BiSb3S6 (space group Pmn21, #31)
functional: r²SCAN+rVV10
theoretical density: 5.15 g/cm³
decomposition energy (negative if stable): 5 meV atom⁻¹
cohesive energy: 3.29 eV per atom